First-principles data

* 4H-SiC (P63mc), vacancy of C next to interstitial H, on the quasi-cubic site of C, net spin 0 μB at charge +1 and 1 μB at charge 0: r²SCAN + one-dimensional multiphonon theory with HSE06 coupling (remark: from an extrapolated curve; other routes probably dominate; such values missed their lab check badly, and real capture can be far faster) direct multiphonon electron capture cross-section at 300 K, charge state +1 5e-17 cm²